DFT results

Mg2Au4AgZn (P4/mmm), neutral N interstitial, 32-atom cell by DFT-HSE06 → near-Fermi-level density of states (DOS, window half-width ≈ 0.4 eV) 0.218 states/eV per atom
InRhBr6 (No. 5), two-dimensional (2D) nanosheet, 2-layer slab by r²SCAN+D3(BJ) → ionisation energy 6.81 eV
Ca2TeCl2 (P-3m1) by DFT (LDA) → calculated minimum direct energy gap 3.051 eV
RbCaH3 (No. 221), yttrium-on-calcium substitution (Y_Ca), 1/8 substitution by BLYP → substitution energy E_sub 0.94 eV
CaGe2O5 (No. 55) by r²SCAN+rVV10 → ΔEf -2.36 eV atom⁻¹
ordered Nb2BSn0.5Ge0.5 (No. 187) by PET-OMat-S (machine-learned potential) → ΔEf -0.49 eV atom⁻¹
In3N2P (No. 36), magnesium-on-indium substitution (Mg_In) (site 3 of 3), 1/12 substitution by DFT-PBEsol → substitution energy E_sub -0.72 eV
SnSbAs2 (No. 160) by rev-vdW-DF2 → near-Fermi-level density of states (DOS, window half-width ≈ 0.4 eV) 0.420 states/eV per atom
CaBiAsO6 (No. 149) by DFT (LDA) → calculated E_gap 1.48 eV
Pt6Ni5Al(100) (No. 12), 6.5 Å slab by DFT-PBEsol → vacuum work function 5.33 eV
HfCrCo (No. 38), neutral hafnium vacancy (V_Hf) (next to 5 Co, 7 Cr and 4 Hf), calculated in a cell of 36 atoms by DFT-r2SCAN → average displacement of first-nearest-neighbor atoms away from the defect site -0.027 Å, maximum change in position of a host atom 0.408 Å
GaSiO3(11-20) (No. 162), 9.4 Å slab by LAK → calculated E_gap 4.05 eV
Ga6N5Sb (No. 6), neutral gallium vacancy (V_Ga) (site 4 of 6), relative to the pure elements, supercell of 24 atoms by DFT-r2SCAN → defect formation energy 4.00 eV
ordered In0.25Ga0.75Te0.5Se0.5 (No. 8), two-dimensional (2D) nanosheet, thickness 1 layer by r²SCAN+D3(BJ) (remark: doubtful) → electron affinity (EA) 4.29 eV
ordered Zr0.25Ti0.75Fe (No. 123), neutral iron vacancy (V_Fe), relative to the pure elements, supercell of 32 atoms by DFT-r2SCAN → defect formation energy 1.15 eV
MoCu(110) (No. 123), 9.1 Å slab by DFT-PBEsol → E_surf 2.71 J m⁻²